DFT results

Formula	System	Theory	Remark	Result
HfO2:(Mg,Ta) in the polar Pca2₁ phase, on 3.12% and 6.25% of cation sites respectively	zero external stress, single Hf29Ta2MgO64 SQS cell, lowest-lying free (unconstrained) switching path found, 32-f.u. cell	r2SCAN+rVV10	-	volume per cation site (TS) 32.65 Å3; theoretical E_gap (at the transition state) 4.27 eV
antipolar Pbca-HfO2 with 6.25% of the host cations replaced by yttrium and 6.25% by niobium	lattice-matched to the polar phase's (001) plane under 0% biaxial strain, own minimum-energy orientation, cation disorder from a single Hf28Y2Nb2O64 SQS	r2SCAN+rVV10	-	volume per cation 33.00 Å3; mean in-plane stress (tensile positive) -0.6 GPa
polar o-HfO2 with 6.25% of the cations replaced by In and 1.56% of the O sites left vacant as compensation	(001) layer under equibiaxial strain of 0%, one Hf30In2O63 special quasi-random cell, domain-wall-free switching through Pbcm with oxygen displaced across the cation layers	r2SCAN+rVV10	-	volume per cation site (TS) 32.73 Å3; theoretical E_gap (at the transition state) 3.95 eV
polar o-HfO2 with 6.25% of the cations replaced by Y and 1.56% of the O sites left vacant as compensation	(111) layer under equibiaxial strain of -1%, one Hf30Y2O63 special quasi-random cell, domain-wall-free switching through Pbcm with oxygen displaced across the cation layers	r2SCAN+rVV10	-	volume per cation site (TS) 32.58 Å3; theoretical E_gap (at the transition state) 3.80 eV
wurtzite GaN alloyed with Dy at 4.17% of the cation sites	σ = 0, Ga46Dy2N48 SQS (one configuration), homogeneous P reversal, wurtzite → h-BN-like → inverted wurtzite	r2SCAN+rVV10	4f levels left out	volume per cation site (TS) 22.64 Å3; lattice parameter ratio c/a of the transition-state structure 1.413; theoretical E_gap (at the transition state) 1.81 eV
wurtzite Zn0.67Mg0.33O alloyed with Ca at 16.7% of the cation sites	cell and ions relaxed to zero stress, single Zn24Mg16Ca8O48 SQS cell	r2SCAN+rVV10	-	volume per cation 24.89 Å3; lattice parameter ratio c/a 1.538; mean internal coordinate u 0.3943
wurtzite AlN co-doped with Ca (16.7% of cation sites) and Ti (16.7% of cation sites)	(0001) film under +2% biaxial strain, one quasirandom Al32Ca8Ti8N48 supercell, lowest of the unconstrained polarization-reversal paths found, 48 f.u. reversed	r2SCAN+rVV10	-	volume per cation site (TS) 23.82 Å3; lattice parameter ratio c/a of the transition-state structure 1.510; theoretical E_gap (at the transition state) 1.72 eV
orthorhombic antipolar HfO2 (space group No. 61, Pbca) containing gadolinium on 6.25% of its cation sites and charge-balancing oxygen vacancies on 1.56% of its O sites	lattice-matched to the polar phase's (111) plane under -2% biaxial strain, own minimum-energy orientation, cation disorder from a single Hf30Gd2O63 SQS	r2SCAN+rVV10	-	volume per cation 32.67 Å3; mean in-plane stress (tensile positive) -8.1 GPa